a tetragonal FePd2(101) slab [I4/mmm] (terminated by half a plane of Fe, with Pd beneath) was studied in DFT-r2SCAN, where its work function equals 4.4 eV.